{"compound": "MgS0.9375Se0.0625/ZnS0.8125Te0.1875 heterostructure grown on GaAs(001)", "method": "HSE06 + SOC", "electron barrier from the first layer into the second [eV]": -0.438, "hole barrier from the first layer into the second [eV]": -1.597, "calculated first layer's gap [eV]": 4.348, "calculated second layer's gap [eV]": 2.313}
{"compound": "Pd3B–SiGe (001) interface", "method": "r2SCAN with HSE06 band edges", "remark": "this method failed its lab check", "electron barrier [eV]": 0.79, "hole barrier [eV]": 0.25}
{"compound": "orthorhombic NiGe (001) grown on TaN (10-11) [P-62m]", "method": "r2SCAN+rVV10", "work of separation [J/m²]": 2.40, "shortest distance across [Å]": 1.90, "contact potential [eV]": 0.38}
{"compound": "Mo(110) on ZnTiO3(0001) (ilmenite structure)", "method": "r2SCAN+rVV10 with HSE06 band edges", "electron barrier [eV]": 1.11}
{"compound": "F-43m GaAs(110) on I-42d AgInS2(110)", "method": "r2SCAN+rVV10", "remark": "not checked against measurements", "valence offset (film less substrate) [eV]": 0.64, "conduction offset (film less substrate) [eV]": 0.78}
{"compound": "Cl as an interstitial at the interface of MoSi2(001) on Si(110)", "system": "1.59×10¹⁴ per cm²", "method": "DFT (r2SCAN)", "remark": "another sort of site lies lower; a lone dopant may differ; an idealized interface; this method failed its lab check", "electron barrier [eV]": 0.33, "hole barrier [eV]": 0.45}
{"compound": "NiSi2 (111)–single-layer GeSe interface", "method": "r2SCAN+rVV10 with HSE06 band edges", "remark": "the sheet didn't stay whole; this method failed a lab check: a barrier's change between two contacts, against spectra", "electron barrier [eV]": 1.044, "hole barrier [eV]": 0.826}
{"compound": "Zn0.5625Cd0.4375Te/Zn0.4375Cd0.5625Se0.1875Te0.8125 heterostructure grown on Zn0.5625Cd0.4375Te(001)", "method": "HSE06 + SOC", "electron barrier from the first layer into the second [eV]": -0.301, "hole barrier from the first layer into the second [eV]": 0.098, "calculated first layer's gap [eV]": 1.588, "calculated second layer's gap [eV]": 1.385}
{"compound": "In0.8125Ga0.1875As0.4375Sb0.5625/AlSb on In0.875Ga0.125As(001)", "method": "HSE06 + SOC", "electron barrier from the first layer into the second [eV]": 0.917, "hole barrier from the first layer into the second [eV]": 0.301, "calculated first layer's gap [eV]": 0.113, "calculated second layer's gap [eV]": 1.331}
{"compound": "I4/mcm Hf2Ge(211) on P42/mnm SnO2(100)", "method": "r2SCAN+rVV10 with HSE06 band edges", "remark": "this method failed a lab check: a barrier's change between two metals on one substrate", "electron barrier [eV]": -0.53, "hole barrier [eV]": 3.38}
{"compound": "Ta5Si3–Ge (001) interface", "method": "r2SCAN with HSE06 band edges", "electron barrier [eV]": 0.58, "hole barrier [eV]": 0.07}
{"compound": "P-1 HfZrO4(101) [baddeleyite (-101)] on P21/c HfO2(10-1)", "method": "r2SCAN+rVV10 with HSE06 band edges", "valence offset (film less substrate) [eV]": 0.04, "conduction offset (film less substrate) [eV]": -0.26}
{"compound": "Ni (001)/anti-anatase-structured Mo2N (001)", "method": "r2SCAN+rVV10", "spacing [Å]": 2.02}
{"compound": "F-43m BN(110) on Fm-3m Pt(100)", "method": "r2SCAN+rVV10", "remark": "this method missed its lab check", "electronic permittivity of the film along the normal": 4.48}
{"compound": "crystalline Nb3Au on amorphous Al2O3 with 4.5 O/nm² between them", "method": "DFT (r2SCAN)", "remark": "a learned potential made the glass; this method failed its lab check", "effective work function [eV]": 4.315}
{"compound": "monolayer PtSe2 on Cu(111)", "method": "r2SCAN+rVV10", "unrelaxed work of separation [J/m²]": 1.212, "spacing [Å]": 2.31, "work function of the contact [eV]": 5.073, "change of vacuum level on adding the sheet [eV]": -0.211}